r²SCAN+U predicts that LiMnC₂O₆ (space group P1̄, no. 2) (calculated at 300 K) has a lattice thermal conductivity κ_L of an individual 100 nm crystallite along the a axis of 6.5 W m⁻¹ K⁻¹, a phonon thermal conductivity in the b direction inside one 100 nm grain of 4.5 W m⁻¹ K⁻¹ and an intragrain lattice thermal conductivity along c for a grain size of 100 nm of 3.4 W m⁻¹ K⁻¹.
r²SCAN with spin–orbit coupling gives InSbSe (space group Pm, no. 6) (remark: The undoped crystal's own electrons and holes change the coefficient by 10 μV/K or more up to 10¹⁸ per cm³ at 900 K, and the second set's often at heavier doping and lower temperature too. Those values hang on the gap, and on giving electrons and holes the same relaxation time. r2SCAN usually makes a gap too narrow. HSE06 gives these bands a gap of 1.30 eV) a thermopower S (undoped, best-conducting direction, 600 K) of -37 uV/K, a thermopower S (undoped, best-conducting direction, 900 K) of -11 uV/K, an intrinsic thermopower along the second most conductive direction at 600 K of -360 uV/K, an intrinsic thermopower along the second most conductive direction at 900 K of -278 uV/K, an intrinsic thermopower along the third most conductive direction at 600 K of -510 uV/K and an intrinsic thermopower along the third most conductive direction at 900 K of -366 uV/K.
HSE06 with spin–orbit coupling gives hole carriers in VMgBiO₅ (space group P2₁/c, no. 14) a thermoelectric power (TEP) at 600 K with doping of 1e+18 per cubic centimetre of 804 uV/K, a thermoelectric power (TEP) at 600 K with doping of 1e+19 per cubic centimetre of 605 uV/K, a thermoelectric power (TEP) at 600 K with doping of 1e+20 per cubic centimetre of 407 uV/K and a thermoelectric power (TEP) at 600 K with doping of 1e+21 per cubic centimetre of 206 uV/K.
r²SCAN gives YGe₃ (space group Cmcm, no. 63) an average on-site harmonic force constant for yttrium of 127 N/m and an average on-site harmonic force constant for germanium of 99 N/m.
r²SCAN+rVV10 predicts that Ga₂CaTe₄ (space group Cccm, no. 66) (calculated at 600 K) has a lattice thermal conductivity κ_L of an individual 100 nm crystallite along the a axis of 0.94 W m⁻¹ K⁻¹, a phonon thermal conductivity in the b direction inside one 100 nm grain of 0.49 W m⁻¹ K⁻¹ and an intragrain lattice thermal conductivity along c for a grain size of 100 nm of 0.48 W m⁻¹ K⁻¹.
HSE predicts that Na3Mg(CO3)(PO4) (space group P21/m) has an optical permittivity ε_opt of 2.30, a real part of the refractive index of 1.52, a Δn of 0.065, an electronic zero-frequency reflectivity R(0) of 0.042 and an electronic polarisability of 10.7 Å³ per formula unit. In experiments on it, the refractive index is 1.546 (bradleyite, single crystal, at 589 nm).
r²SCAN with spin–orbit coupling predicts that electrons in Cs4Mg3H10 (space group Cmce) has a largest ratio of power factor to scattering time at 300 K of 7.0 ×10¹⁰ W/(m K² s), a largest ratio of power factor to scattering time at 600 K of 21 ×10¹⁰ W/(m K² s) and a largest ratio of power factor to scattering time at 900 K of 32 ×10¹⁰ W/(m K² s).
r²SCAN+rVV10 gives ordered Ga₀.₅Al₀.₅Sb (space group I4̄2d, no. 122) a phonon free energy at 50 K of 31 meV/atom, a phonon free energy at 100 K of 27 meV/atom, a phonon free energy at 200 K of 6 meV/atom, a phonon free energy at 298 K of -25 meV/atom, a phonon free energy at 600 K of -164 meV/atom and a phonon free energy at 1000 K of -407 meV/atom.
HSE06 with spin–orbit coupling predicts that electrons in Zn4Te3Se (space group P-43m) has a thermoelectric power (TEP) at 600 K with doping of 1e+18 per cubic centimetre of -396 uV/K, a thermoelectric power (TEP) at 600 K with doping of 1e+19 per cubic centimetre of -216 uV/K and a thermoelectric power (TEP) at 600 K with doping of 1e+20 per cubic centimetre of -83 uV/K.
r²SCAN+rVV10 gives defect chalcopyrite ZnGa2Te4 (space group I-4) (at 600 K) a κ_L,a of 2.5 W m⁻¹ K⁻¹, a b-axis lattice thermal conductivity of 2.5 W m⁻¹ K⁻¹ and a lattice part of the thermal conductivity along c of 2.8 W m⁻¹ K⁻¹.
r²SCAN+U+rVV10 predicts that low-temperature chromium triiodide (calculated at 300 K) has a median speed of the phonons responsible for heat conduction along the easiest heat-flow direction of 1.2 km/s and a median lifetime of heat-carrying phonons along the direction of highest thermal conductivity of 15 ps.
r²SCAN gives Er₂OS₂ (space group P2₁/c, no. 14) a high-frequency edge of the phonon DOS of 539 cm^-1, a centroid of the phonon DOS of 231 cm^-1, a Debye temp. (from avg. phonon frequency) of 442 K, a max. phononic bandgap width of 70 cm^-1, a zero-point vibrational energy of 42.9 meV/atom and a constant-volume specific heat (Cv, 298 K) of 0.266 J/(g K).